Sn3InCa2 (Cmmm, no. 65); r²SCAN; Bader partial charge averaged over Ca sites 1.31 e; Bader partial charge averaged over In sites -0.17 e; Bader partial charge averaged over Sn sites -0.82 e
Ca2MgF6 (P42/mnm); r²SCAN; bulk-to-shear modulus ratio 2.60; longitudinal speed of sound 6.54 km s⁻¹; transverse sound velocity 3.30 km s⁻¹; average sound velocity 3.70 km s⁻¹; Debye characteristic temperature 457 K; minimum lattice contribution to the thermal conductivity 1.3 W/mK
SnYTe (P4/nmm, no. 129); r2SCAN+rVV10; density of states at the Fermi energy including spin-orbit interaction 0.47 per eV per atom
Ba2CuO3 (Immm); r²SCAN; energy separation to the next valence band of the same spin 0.81 eV
PdNi3V2 (Pmm2, no. 25); r²SCAN; V 3d electron count per atom (filled states) 3.9; occupied V 3d band center relative to the Fermi level -2.14 eV; Ni 3d electron count per atom (filled states) 8.8; occupied Ni 3d band center relative to the Fermi level -2.15 eV; Pd 4d electron count per atom (filled states) 9.2; occupied Pd 4d band center relative to the Fermi level -3.96 eV
RhBaF5 (P212121, no. 19); r²SCAN; bulk-to-shear modulus ratio 2.34; longitudinal speed of sound 3.95 km s⁻¹; transverse sound velocity 2.06 km s⁻¹; average sound velocity 2.31 km s⁻¹; Debye characteristic temperature 284 K; minimum lattice contribution to the thermal conductivity 0.77 W/mK
Cs3AsSe4 (Pnma, no. 62); r2SCAN+rVV10; Cs 5p electron count per atom (filled states) 6.0; Cs 5p-band center vs. VBM (occupied states) -7.73 eV; As 4s electron count per atom (filled states) 1.5; As 4s-band center vs. VBM (occupied states) -12.07 eV; As 4p electron count per atom (filled states) 2.9; Se 4p electron count per atom (filled states) 4.8
Ni6TaHf (P-6m2, no. 187); r²SCAN; small-sphere absorption in water over the 400–700 nm range 9.1 μm²/μm³; small-sphere absorption in water over the 700–1350 nm range 2.5 μm²/μm³
CuAg2KTe2 (C2/m, no. 12); r2SCAN+rVV10; absolute value of eQV_zz/h at the copper nucleus 15.3 MHz; maximum copper nuclear quadrupole resonance (NQR) frequency 8.31 MHz
MoWTe2Se2 (P-6m2, no. 187); r2SCAN+rVV10; W 5d electron count per atom (filled states) 4.9; W 5d-band center vs. VBM (occupied states) -3.25 eV; Mo 4d electron count per atom (filled states) 5.5; Mo 4d-band center vs. VBM (occupied states) -2.23 eV; Te 5s electron count per atom (filled states) 1.8; Te 5s-band center vs. VBM (occupied states) -11.26 eV
Np2AsH2Se (P-3m1, no. 164); r²SCAN; formation energy -1.21 eV/atom
Al2Ni2Y (I4/mmm, no. 139); r²SCAN; bandwidth of hyperbolic dispersion 0.00 eV; mean interband ε″ (800–2500 nm) 27
Np2H2I3Cl (P3m1, no. 156); HSE; theoretical minimum vertical gap between the valence and conduction bands 2.57 eV
TaNb2Ru (P4/mmm); r²SCAN; (ρλ)_max (worst transport axis) 12.1 ×10⁻¹⁶ Ω m²
Ru2CaB2 (I4/mmm, no. 139); r²SCAN; C11 284 GPa; C12 108 GPa; C13 36.2 GPa; C33 126 GPa; C44 16.9 GPa; C66 116 GPa
TmSm2Li3Se6 (C2/m, no. 12); r2SCAN shifted to the HSE06 gap (remark: 4f levels left out); theoretical energy difference ΔE (absorption onset minus band gap) 1.09 eV; photon energy hν at the 10 per micron onset of direct absorption 3.44 eV; α_dir(589 nm) 0.00 per μm; η_max of an ideal 0.5 μm thick solar cell (direct transitions only) 1.5 %